r²SCAN+U predicts that Na3LiDy4Cu24O32 (Im-3) (remark: 4f moments left out; the magnetic order is undecided) has a largest atomic moment of 0.60 μB and a lead of parallel spins over the best other order of -69.8 meV per magnetic atom. DFT-r2SCAN predicts that BaMn3Co8Ge3As2 (P4/nmm) (remark: the magnetic order is undecided) has a largest atomic moment of 3.86 μB, a magnetisation of 0.77 T, a size of the spin polarisation at Fermi level of 17 % and a lead of parallel spins over the best other order of -46 meV per magnetic atom.